Simulation summary

[RPBE on rescaled rev-vdW-DF2 geometries] CoAl(110) slab with one P atom substituted at the Co site 0.2 Å below its Al/Co-terminated surface, P moves off-site on relaxation (remark: the same calculation in rev-vdW-DF2 missed its lab check on pure metals): substitution energy (P taken from gaseous PH3 minus 3/2 H2, Co returned to ferromagnetic solid Co) = 0.07 eV, segregation energy (from the like site 4.1 Å deep, negative if this site is favored) = -2.38 eV
[r2SCAN] low-density amorphous structure of InGaZnO₄ at 5.53 grams per cubic centimetre, Ga atom (bonded to 4 O; 2.33 Å from the defect) at an O vacancy (charge +2; the missing O was bonded to 1 Ga and 2 Zn; nearest metals Zn at 2.3 Å, Ga at 2.3 Å, Ga at 3.0 Å, Zn at 3.2 Å and Ga at 3.8 Å) (remark: such values missed their lab check; a learned potential made the glass; includes a lasting rearrangement of the glass): quadrupole coupling C_Q of ⁷¹Ga = 29.5 MHz, field-gradient asymmetry η = 0.51
[r²SCAN+rVV10] TMS-capped α-cristobalite SiO₂(101) (2.4 OTMS/nm², 2.4 OH/nm²), etch step (*O)Si(CH3)3 + COF2(g) → (*O)SiF(CH3)2 + CH3(COF)(g) (COF2 replacing CH3), cell area 1.63 nm²: zero-point correction to the adsorption energy before reaction = 0.02 eV, zero-point correction to the reaction energy (from the separated reactants to the separated products) = 0.02 eV
[r²SCAN + Kubo-Greenwood on PBEsol geometries] NiSi (Pnma), N atoms dispersed at random in the lattice interstices, mean over directions with stationary atoms, 3.1 defects for every 100 sites of the host lattice (remark: not checked against measurements; over 15% unsure, as the sampled cells differ; a cell changed shape, which a film might not allow): residual resistivity = 62.3 μΩ cm, residual resistivity per defect concentration = 20 μΩ cm per % of sites
[PBE0-D3(BJ)] gaseous HfCl3(NiPr2): dipole moment = 3.96 D, HOMO energy = -7.14 eV, calculated HOMO-LUMO gap = 5.81 eV, zero-point energy = 520.4 kJ/mol, standard entropy at 298 K = 540 J/(mol K), harmonic wavenumber of the strongest infrared band = 1232 cm-1
[HSE06 at r²SCAN's lattice] beta-Si₃N₄, C–Mg complex (C_Si–Mg_Si), defect charge -1, C1 point symmetry (remark: further local modes may be missing): bond length C-N (the shortest at the defect) = 1.315 Å
[r²SCAN+rVV10] WF₆ adsorption on Si₀.₅Ge₀.₅(100), each dimer OH-terminated at Si and H-terminated at Ge, in an alternating (zigzag) arrangement along the row, adsorbed as the whole molecule, 0.82 per square nanometre (remark: one random arrangement of the alloy): deformation energy of the surface = 0.19 eV, deformation energy of the adsorbate = 1.08 eV, interaction energy of the deformed adsorbate and surface = -1.92 eV, nonlocal dispersion term of the adsorption energy = -0.37 eV
[RPBE//rev-vdW-DF2] *CH₃C(CH₂)O → *CH₂C(CH₂)O + *H over Ru(101̄5) (remark: not checked against measurements): reaction energy (each species adsorbed separately) = -0.08 eV
[LAK + Boltzmann transport with a constant mean free path] fcc Cu, geometry optimized at the r²SCAN level (remark: the same calculation in r2SCAN missed its lab check): ordinary weak-field Hall coefficient at 295 K (negative if electron-like) = -0.350 ×10⁻¹⁰ m³/C
[HSE06 ΔSCF on r²SCAN geometries] amorphous In-Ga-Zn oxide (In:Ga:Zn = 3:1:2), O atom (neighbours In at 2.12 Å (which has 4 O), In at 2.17 Å (5 O), Zn at 2.18 Å (4 O), In at 2.22 Å (5 O); 2.54 Å from the defect) at interstitial H (charge -1; as H on metal; nearest metals Zn at 1.8 Å, In at 1.8 Å, Ga at 2.3 Å, Zn at 2.6 Å and In at 3.5 Å) (remark: not checked against measurements; a learned potential made the glass; usually not the lowest form at this charge; without the cell's charged background, about 0.2 eV higher per unit of positive charge): core-level O 1s binding-energy shift (relative to its element's mean in the defect-free film) = -0.27 eV
[transition-state theory on r²SCAN+rVV10] clean (100) surface of TiN, reaction SiMe3Cl → SiMe3* + Cl* (SiMe3Cl = chlorotrimethylsilane), 1.16 nm² supercell, gas pressure 10 Pa (remark: this method missed its lab check on sticking probabilities; its electronic state is in doubt; the product can fall back, so it assumes a further step that takes 1 s): log10 of the net rate per site in s⁻¹, ignoring competing reactions (150 °C) = -2.3, log10 of the net rate per site in s⁻¹, ignoring competing reactions (250 °C) = -3.3, log10 of the net rate per site in s⁻¹, ignoring competing reactions (350 °C) = -4.7, log10 of the net rate per site in s⁻¹, ignoring competing reactions (450 °C) = -5.7
[harmonic transition-state theory on rev-vdW-DF2] HN(CH₃)₂ formation on Al/Ni-terminated NiAl(110) via Al(N(CH₃)₂) + H → Al + HN(CH₃)₂ (all species adsorbed) (remark: this method missed its lab check on barriers; the saddle is only one stage's, and another may be higher; DFT didn't follow the whole path): log10 of the forward rate constant in s⁻¹ (200 °C, per site at unit coverages) = -1.4, log10 of the forward rate constant in s⁻¹ (300 °C, per site at unit coverages) = 1.0, log10 of the forward rate constant in s⁻¹ (400 °C, per site at unit coverages) = 2.7, log10 of the backward rate constant in s⁻¹ (300 °C, per site at unit coverages) = 8.6
[harmonic transition-state theory on rev-vdW-DF2] the reaction CoCl2* + Si* → CoCl* + SiCl* on Co(0001) (remark: this method missed its lab check on barriers; the saddle is only one stage's, and another may be higher; DFT didn't follow the whole path): log10 of the forward rate constant in s⁻¹ (200 °C, per site at unit coverages) = 9.1, log10 of the forward rate constant in s⁻¹ (300 °C, per site at unit coverages) = 9.8, log10 of the forward rate constant in s⁻¹ (400 °C, per site at unit coverages) = 10.3, log10 of the backward rate constant in s⁻¹ (300 °C, per site at unit coverages) = 10.5
[r2SCAN] Si₃Ge (P-4m2) containing 1.5×10²¹ In atoms/cm³ in place of 4.17% of the Si atoms, ordered alloy, periodic array of neutral dopants, site beside 2 Si and 2 Ge, at the undoped r2SCAN lattice, site symmetry mm2, no spin-orbit coupling (remark: the same calculation in HSE06 missed its lab check; another form is close in energy, and other methods may prefer it): optical effective mass (undoped host with as many holes in rigid bands) = 0.373 m_e, unscreened plasma energy (undoped host with as many holes in rigid bands) = 2.36 eV
[r²SCAN+rVV10] bulk ZnO crystal (P63mc), etch reaction ZnO(s) + 2 HCl(g) + 2 PMe3(g) → ZnCl2(PMe3)2(g) + H2O(g): overall reaction energy per atom removed = -2.13 eV
[CCSD(T)//ωB97X-D3(BJ)] gas-phase negative ion formation via e⁻ + WO₃ → WO₂⁻ + O (remark: not checked against measurements; spin-contaminated): thermochemical threshold energy at 0 K = 4.05 eV
[rev-vdW-DF2] NO adsorbed on the Si-terminated (112) surface of tetragonal MoSi₂ (remark: this method missed its lab check on binding energies; the surface itself rearranges): harmonic free energy of adsorption at 10 Pa (200 °C) = -1.25 eV, harmonic free energy of adsorption at 10 Pa (300 °C) = -0.99 eV, harmonic free energy of adsorption at 10 Pa (400 °C) = -0.73 eV
[scalar-relativistic CCSD(T)] an isolated pair of neutral Tc and Ru atoms, lowest electronic state found, relative to the separate atoms (remark: not checked against measurements): interaction energy (1.6 Å apart) = 2.790 eV
[HISS] peroxide defect formed by hole self-trapping (charge state +2) in a-In₂O₃, within a few angstroms of a valence-band-edge oxygen atom, originally with indium neighbors at 2.14, 2.21, 2.31 and 2.31 Å (remark: a learned potential made the glass; not checked against measurements, and a related check on crystals missed; a single hole may be bound too weakly; one site in one model): effective correlation energy U = -0.35 eV
[ωB97M-V//ωB97X-D3(BJ)] gaseous SiH(OSiMe3), name: hydrido(trimethylsiloxo)silicon (remark: not checked against measurements): adiabatic ionization energy = 7.97 eV
[r²SCAN-D4//ωB97X-D3(BJ)] gas-phase dissociative ionization e⁻ + InMe2(NEt2) → InMe(NEt2)⁺ + CH3 + 2 e⁻ (remark: not checked against measurements): thermochemical threshold energy at 0 K = 8.12 eV
[r²SCAN+rVV10] V single atom on pristine InSe monolayer, free-standing (remark: not checked against measurements; a trap on the path costs more to leave; the highest hop lies on one face, not in the crossing): barrier to pass through the sheet from where it lands = 0.15 eV
[r2SCAN] Ta (Im3̄m), under uniaxial compression along [110], all other stress components relaxed (remark: not checked against measurements): ideal compressive strength (first peak of the true stress) = 12.9 GPa, engineering compressive strain at the peak stress = 11.2 %, ratio of the ideal strength to the Young's modulus = 0.072
[scalar-relativistic MP2] Be–Si pair (neutral atoms, isolated), lowest electronic state found, classical scattering, repulsive part of the potential, vs. center-of-mass energy (remark: not checked against measurements): momentum-transfer cross section (at 100 eV) = 1.58 Å², momentum-transfer cross section (at 300 eV) = 0.757 Å², momentum-transfer cross section (at 1000 eV) = 0.285 Å², momentum-transfer cross section (at 3000 eV) = 0.0900 Å²
[r2SCAN] 4H-SiC, Ta at an interstitial site (Taᵢ), N↑ − N↓ equivalent to 1 μB at q = +2 and 0 μB at q = +1 (remark: such values missed their lab check): relaxation energy (charge +2, from the geometry of charge +1) = 0.30 eV, Huang Rhys factor (charge +2, from the geometry of charge +1) = 6.8, effective phonon energy (charge +2, along the +2/+1 configuration coordinate) = 35 meV, relaxation energy (charge +1, from the geometry of charge +2) = 0.30 eV, Huang Rhys factor (charge +1, from the geometry of charge +2) = 6.7, effective phonon energy (charge +1, along the +2/+1 configuration coordinate) = 36 meV
[PBE0-D3(BJ)/SMD//B3LYP-D4] the aqueous cleavage of the Si-Si bond of SiH2(SiH3)-SiH3 (a cluster model of silicon) by HF with acetic acid, 3 further explicit waters, etchant at 1 mol/L, its parts already together, associative path (remark: this method missed its lab check; in ωB97M-V/SMD it lies below a neighboring minimum, so is no barrier from that side): Gibbs energy of the first transition state relative to the separated reactants (Si-F forms and 3 H transfers, 25 °C) = 79.9 kJ/mol
[r²SCAN+rVV10] Lu-substituted Ga₀.₇₅Sc₀.₂₅N in the layered hexagonal phase, kept flat, with Lu at 8.33% cation-site occupancy, zero external stress, random alloy modelled by one Ga₃₂Sc₁₂Lu₄N₄₈ SQS (remark: not checked against measurements): lattice constant a = 3.464 Å, lattice constant c = 4.583 Å
[r²SCAN with a full core hole] indium zinc oxide (amorphous, 1 In per 3 Zn), O atom (neighbours Zn at 1.96 Å (which has 4 O), Zn at 1.97 Å (4 O), Zn at 2.04 Å (4 O), In at 2.10 Å (6 O)), defect-free quenched configuration #3, spectral broadening 1 eV, measured ZnO peak used as the energy calibration standard (remark: such values missed their lab check; a learned potential made the glass): onset of the O K-edge absorption (where the cross-section reaches 0.25 Mb) = 531.88 eV, centroid of the O K-edge absorption (over 528 to 548 eV) = 538.61 eV, peak energy of the O K-edge absorption (1st of 3 peaks) = 536.8 eV, peak energy of the O K-edge absorption (2nd of 3 peaks) = 539.0 eV, peak energy of the O K-edge absorption (3rd of 3 peaks) = 545.0 eV
[r²SCAN+rVV10] w-Al₀.₆₇Sc₀.₃₃N(0001) capacitor (W(110) electrodes, shorted, V = 0), thickness 8 cation layers, zigzag-chain ordering of the minority cation, bcc-W strained to the film's in-plane lattice, single domain, abrupt interfaces (remark: the same calculation in HSE06 missed its lab check): electron barrier (interface that the polarization points away from) = 0.98 eV, electron barrier (interface that the polarization points toward) = 1.50 eV, hole barrier (interface that the polarization points away from) = 2.36 eV, hole barrier (interface that the polarization points toward) = 1.85 eV
[LDA] o-ZrO₂ (Pca2₁, polar), (001) film at +1% in-plane biaxial strain, single-domain switching, polar and nonpolar (spacer) layers trading places (remark: the same calculation in r2SCAN+rVV10 missed its lab check; real films switch at far lower fields): intrinsic coercive field from the path's steepest slope (forward) = 11.1 MV/cm, intrinsic coercive field from the path's steepest slope (backward) = 10.9 MV/cm
[HSE06] V_O in an Mo(110)/a-SiO₂/Mo(110) stack with 1.8 extra O atoms per nm², in a-SiO₂, 8.1 Å from the outermost atomic plane of the electrode at interface 1, coordinated by 2 Si, 8.9×10¹³ cm⁻² (remark: one site in one model; not checked against measurements): formation energy at the electrode's Fermi level (against O2 molecules) = 5.49 eV, scavenging energy to move this site's O into the electrode (negative if favourable) (between the electrode's inner atoms) = 4.88 eV, energy to move this site's O to the nearer interface (negative if favourable) = 1.52 eV
[collision-limit rate theory on PW6B95-D3(BJ)//ωB97X-D3(BJ)] gas-phase ligand-exchange reaction WO₂Cl₂ + BH₃ → WH(O)₂Cl + BH₂Cl (remark: not checked against measurements; no saddle was found, and the real rate may be far lower): log10 of an upper bound on the rate constant in cm³ molecule⁻¹ s⁻¹ (100 °C, high-pressure limit) = -12.2, log10 of an upper bound on the rate constant in cm³ molecule⁻¹ s⁻¹ (200 °C, high-pressure limit) = -11.3, log10 of an upper bound on the rate constant in cm³ molecule⁻¹ s⁻¹ (300 °C, high-pressure limit) = -10.8, log10 of an upper bound on the rate constant in cm³ molecule⁻¹ s⁻¹ (400 °C, high-pressure limit) = -10.4